| crystal | symmetry | case | theory | result |
|---|---|---|---|---|
| MgAs$_2$O$_6$ | P4$_2$/mnm | face: (0 0 1) | r2SCAN | share of the equilibrium shape on {001} 0.0 % |
| Mg$_2$WMo$_5$S$_8$ | P1 | neutral vacancy on the S sublattice | r2SCAN+rVV10 | change of the net moment by a vacancy 0.00 μB |
| Sr2IrTaO6 | P21/c | Na on Sr's site | r2SCAN, against HSE06's band edges | dopant acceptor level above the valence-band top 0.39 eV; defect's deepest level, from the nearer band edge 0.39 eV |
| Li2Ba2AgAsTe2 | No. 156 | neutral Te-site vacancy (V_Te) | r2SCAN+rVV10 | change of the net moment by a vacancy 1.02 μB |
| HfMn6Sn6 | P6/mmm | - | r2SCAN | density 8.34 g/cm³; cohesive energy 3.58 eV/atom; states at Fermi level 0.769 per eV per atom |
| GdBi$_7$In$_8$S$_{24}$ | Cm | (201) facet | r2SCAN | surface energy 0.3 J/m² |
| Hf$_3$Ru$_2$Pb$_2$ | I4/mmm | - | r2SCAN | volume 21 Å³ per atom |
| SrCa$_2$ONF | Pnma | - | HSE06 | formation energy -2.2 eV per atom |